Simulation summary

1. tetragonal Pd2CuAl4 (P4/mmm, tetragonal): WC density of states within about 0.2 eV of the Fermi level 0.279 states/eV per atom
2. hexagonal ScAgSn (P-6m2, hexagonal), cell parameters taken from ScAgGa: AM05 density of states within about 0.2 eV of the Fermi level 0.529 states/eV per atom, mean Fermi velocity 4.908 10⁵ m/s
3. trigonal V2Nb4C3 (P-3m1, trigonal): DFT (PBEsol) (remark: doubtful) density of states within about 0.2 eV of the Fermi level 0.533 states/eV per atom
4. cubic LuPd2Sn (Fm-3m, cubic), cell parameters taken from ScPd2Sn: OFR2 density of states within about 0.2 eV of the Fermi level 0.418 states/eV per atom, mean Fermi velocity 5.722 10⁵ m/s
5. orthorhombic ScZr2PdCu2Al3 (Amm2, orthorhombic): AM05 density of states within about 0.2 eV of the Fermi level 0.708 states/eV per atom
6. TaNi3Al2 (P4/mmm), on the lattice of TaIr3Al2: HSE06 hybrid DFT density of states within about 0.2 eV of the Fermi level 0.638 states/eV per atom
7. tetragonal LaPdZnGe2 (I-4m2, tetragonal), biaxially strained by -2% in the (110) plane: LDA+SOC density of states within about 0.2 eV of the Fermi level 0.264 states/eV per atom
8. hexagonal La2AuSi3 (P-6m2, hexagonal): r2SCAN meta-GGA density of states within about 0.2 eV of the Fermi level 0.521 states/eV per atom, Drude plasma energy (mean over directions) 3.921 eV, Drude plasma energy (in the basal plane) 4.615 eV, Drude plasma energy (along c) 1.881 eV, resistivity times mean free path, ρλ (mean over directions) 18.12 10⁻¹⁶ Ω m², resistivity times mean free path, ρλ (in the basal plane) 13.52 10⁻¹⁶ Ω m²
9. trigonal NiNbTe (P3m1, trigonal), cell parameters taken from NiSbTe: DFT-LDA density of states within about 0.2 eV of the Fermi level 1.618 states/eV per atom, mean Fermi velocity 1.532 10⁵ m/s, largest spin moment on one atom 0.000 μB, spin polarisation near the Fermi level 23.08 %
10. trigonal In3PSb2 (P3m1, trigonal): r2SCAN meta-GGA density of states within about 0.2 eV of the Fermi level 0.035 states/eV per atom
11. WMoVC3 (P-6): BLYP density of states within about 0.2 eV of the Fermi level 0.483 states/eV per atom
12. CdI2-type TiTe2, +1% [1-100] uniaxial strain: r2SCAN+D3(BJ) density of states within about 0.2 eV of the Fermi level 0.429 states/eV per atom, mean Fermi velocity 3.926 10⁵ m/s, energy relative to the unstrained cell 0.516 meV/atom, uniaxial stress, positive in tension 0.708 GPa
13. Ti2Ta3WC3 (P3m1): DFT-LDA density of states within about 0.2 eV of the Fermi level 0.623 states/eV per atom
14. Sr2Sc (R-3m): r2SCAN+SOC density of states within about 0.2 eV of the Fermi level 2.243 states/eV per atom, mean Fermi velocity 1.337 10⁵ m/s
15. Mg2Nb2Zr (I4/mmm): vdW-DF3-opt1 density of states within about 0.2 eV of the Fermi level 0.898 states/eV per atom
16. TiV2C2 (R-3m): AM05 density of states within about 0.2 eV of the Fermi level 0.345 states/eV per atom
17. orthorhombic La2CuGa (Pmm2, orthorhombic): rev-vdW-DF2 density of states within about 0.2 eV of the Fermi level 0.711 states/eV per atom, mean Fermi velocity 3.029 10⁵ m/s
18. rhombohedral CaLa2CrO6 (R-3, rhombohedral): PBEsol+SOC density of states within about 0.2 eV of the Fermi level 0.581 states/eV per atom, largest spin moment on one atom 1.890 μB, largest orbital moment on one atom, in size 0.062 μB
19. tetragonal TiTa7 (P4/mmm, tetragonal): DFT (PBEsol) density of states within about 0.2 eV of the Fermi level 1.526 states/eV per atom
20. tetragonal Ca2RuZnO6 (I4/m, tetragonal), cell parameters taken from Sr2RuZnO6: r2SCAN meta-GGA density of states within about 0.2 eV of the Fermi level 0.340 states/eV per atom, spin polarisation near the Fermi level 100 %, largest spin moment on one atom 1.251 μB
21. monoclinic P (P2/m, monoclinic), uniaxial strain ∥ [010]: +1%, transverse dimensions constant: DFT-LDA density of states within about 0.2 eV of the Fermi level 0.036 states/eV per atom
22. Zr2CS MAX phase, biaxially strained by -3% in the (10-10) plane: revTPSS density of states within about 0.2 eV of the Fermi level 0.179 states/eV per atom
23. tetragonal Re3Si4 (I4/mmm, tetragonal): rSCAN density of states within about 0.2 eV of the Fermi level 0.389 states/eV per atom
24. tetragonal Ru2Rh3Al5 (P4/mmm, tetragonal): DFT (PBEsol) density of states within about 0.2 eV of the Fermi level 0.333 states/eV per atom, shear modulus (Hill average) 121.3 GPa, Young's modulus (Hill average) 306.4 GPa, elastic constant C11 370.4 GPa, elastic constant C12 139.4 GPa, elastic constant C13 136.2 GPa
25. cubic NbVMn2 (Fm-3m, cubic): DFT (PBEsol) density of states within about 0.2 eV of the Fermi level 0.387 states/eV per atom, shear modulus (Hill average) 108.0 GPa, Young's modulus (Hill average) 283.0 GPa, elastic constant C11 485.1 GPa, elastic constant C12 130.4 GPa, elastic constant C44 76.59 GPa
26. MnCoIrSn (Pmmm): PBEsol+SOC density of states within about 0.2 eV of the Fermi level 0.694 states/eV per atom, largest spin moment on one atom 3.363 μB, largest orbital moment on one atom, in size 0.054 μB
27. tetragonal MgCuZn (I4mm, tetragonal): DFT (PBEsol) density of states within about 0.2 eV of the Fermi level 0.249 states/eV per atom, mean Fermi velocity 11.19 10⁵ m/s, shear modulus (Hill average) 41.78 GPa, Young's modulus (Hill average) 106.6 GPa, elastic constant C11 108.3 GPa, elastic constant C12 70.73 GPa
28. orthorhombic Sr2Fe3O5 (Cmmm, orthorhombic): PBEsol+U density of states within about 0.2 eV of the Fermi level 0.059 states/eV per atom, spin polarisation near the Fermi level 63.26 %, largest spin moment on one atom 3.728 μB
29. Cu2CdPbS2Se2 (C2), +1.2% shear strain between [010] and [100]: DFT-LDA density of states within about 0.2 eV of the Fermi level 0.273 states/eV per atom
30. LaYHgZn (F-43m): AM05 density of states within about 0.2 eV of the Fermi level 1.237 states/eV per atom, mean Fermi velocity 2.447 10⁵ m/s
31. hexagonal Ni3In2Ge (P6/mmm, hexagonal), -2.4% biaxial strain parallel to (11-20), zero out-of-plane strain: DFT (PBEsol) density of states within about 0.2 eV of the Fermi level 0.534 states/eV per atom, energy relative to the unstrained cell 17.66 meV/atom, mean in-plane stress, positive in tension -7.899 GPa
32. Ni8Sn (I4/mmm): PBEsol+SOC density of states within about 0.2 eV of the Fermi level 1.473 states/eV per atom, largest spin moment on one atom 0.356 μB, largest orbital moment on one atom, in size 0.028 μB